Computed values

[r2SCAN+rVV10] Ho2InTe [Cmcm, #63] (remark: 4f moments left out): net magnetization = 0.00 μ_B/atom
[vdW-DF-cx] GeSiTe3 [P-31m, #162]: net magnetization = 0.00 μ_B/atom
[r2SCAN+rVV10] LuCuW2O8 [P2/c, #13]: net magnetization = 0.00 μ_B/atom
[DFT (r2SCAN)] TlCaZrF7 [Cmcm, #63]: net magnetization = 0.00 μ_B/atom
[r2SCAN+U] CsTiVF6 [Imma, #74]: net magnetization = 0.44 μ_B/atom
[r2SCAN+rVV10] PtIn6Ge2O9 [Fm-3m]: net magnetization = 0.00 μ_B/atom
[r2SCAN+rVV10] ZnScGaO4 [P4322, #95]: net magnetization = 0.00 μ_B/atom
[r2SCAN+U] NaV(HPO4)(PO4) [Pc, #7]: net magnetization = 0.08 μ_B/atom
[r2SCAN+rVV10] SrGa2Br6 [R3, #146]: net magnetization = 0.00 μ_B/atom
[DFT (r2SCAN)] Pm2Se3 [Pnma, #62] (remark: 4f moments left out): net magnetization = 0.00 μ_B/atom
[HSE06+D3] IrPTe [Pbca]: net magnetization = 0.00 μ_B/atom
[r2SCAN+rVV10] BaIn2Ge2 [P-3m1]: net magnetization = 0.00 μ_B/atom
[DFT (r2SCAN)] Ba7Ti2Nb4O21 [R-3m, #166]: net magnetization = 0.00 μ_B/atom
[DFT (r2SCAN)] Ti2SnO6 [P-31m, #162]: net magnetization = 0.00 μ_B/atom
[r2SCAN+rVV10] Sc7In3 [Cmmm, #65]: net magnetization = 0.00 μ_B/atom
[PBE0] KZrSnF7 [Pmna]: net magnetization = 0.00 μ_B/atom
[rev-vdW-DF2] 2H-niobium(IV) selenide: net magnetization = 0.00 μ_B/atom
[r2SCAN+rVV10] K2Sn2S5 [C2/c, #15]: net magnetization = 0.00 μ_B/atom
[r2SCAN+rVV10] Cu2Se3 [Fdd2, #43]: net magnetization = 0.00 μ_B/atom
[DFT (r2SCAN)] BaSbAs [P21/m, #11]: net magnetization = 0.00 μ_B/atom
[DFT (r2SCAN)] Mg4CdS5 [R3m]: net magnetization = 0.00 μ_B/atom
[hybrid DFT (HSE06)] Zn2SnGeN4 [Pc, #7]: net magnetization = 0.00 μ_B/atom
[r2SCAN+rVV10] Ti2Te3S3 [Pm]: net magnetization = 0.00 μ_B/atom
[r2SCAN+rVV10] Sr4Mo3O10 [I4/mmm, #139]: net magnetization = 0.00 μ_B/atom
[DFT (r2SCAN)] Al5Si [P4/mmm, #123]: net magnetization = 0.00 μ_B/atom
[r2SCAN+rVV10] matlockite (lead fluorochloride): net magnetization = 0.00 μ_B/atom
[DFT (r2SCAN)] Nb8Ru [I4/mmm, #139]: net magnetization = 0.00 μ_B/atom
[rev-vdW-DF2] CsSnS3 [P-1, #2]: net magnetization = 0.00 μ_B/atom
[DFT (r2SCAN)] PbMg2O4 [Pbam]: net magnetization = 0.00 μ_B/atom
[DFT (r2SCAN)] Mg3Sn [P63/mmc]: net magnetization = 0.00 μ_B/atom
[DFT (r2SCAN)] ZnAlON [Pna21]: net magnetization = 0.00 μ_B/atom
[DFT-PBEsol] dilead trioxide [P21/c, #14]: net magnetization = 0.00 μ_B/atom